Simulation summary

Within MS1, a thin (100)-oriented layer of CaScTaIr$_{2}$ (about 9 Å thick, with Rh for the outermost Ir) is found to have a calculated band gap of 0.00 eV.